First-principles data

## gas-phase ligand exchange Ti(CH3)2Cp2 + BH3 → TiH(CH3)Cp2 + BH2CH3
transition-state theory with Eckart tunneling on ωB97M-V//ωB97X-D3(BJ) results
remark: not checked against measurements; overstated, as the saddle lies below the reactants
log10 of the rate constant in cm³ molecule⁻¹ s⁻¹ (100 °C, high-pressure limit): -13.8
log10 of the rate constant in cm³ molecule⁻¹ s⁻¹ (200 °C, high-pressure limit): -13.8
log10 of the rate constant in cm³ molecule⁻¹ s⁻¹ (300 °C, high-pressure limit): -13.7
log10 of the rate constant in cm³ molecule⁻¹ s⁻¹ (400 °C, high-pressure limit): -13.7

## first-order saddle point on the gas-phase ligand-exchange pathway from InHCl₂ + SiH₄ to InH₂Cl + SiH₃Cl, on the singlet surface
ωB97X-D3(BJ) results
In-Cl distance (breaking bond): 2.49 Å
In-Cl Mayer bond order (breaking bond): 0.50
Si-H distance (breaking bond): 1.72 Å
Si-H Mayer bond order (breaking bond): 0.49
In-H distance (forming bond): 1.84 Å
In-H Mayer bond order (forming bond): 0.44